{"compound": "C2H15MgNO11S", "space_group": "P-1", "method": "r²SCAN+rVV10", "⟨q_Bader⟩(N) [e]": -1.13, "⟨q_Bader⟩(H) [e]": 0.54, "⟨q_Bader⟩(Mg) [e]": 1.78, "⟨q_Bader⟩(C) [e]": 1.03, "⟨q_Bader⟩(O) [e]": -1.35, "⟨q_Bader⟩(S) [e]": 4.07}
{"compound": "PuBO3", "space_group": "P2_1/m", "method": "r2SCAN", "spontaneous magnetization [T]": 0.96}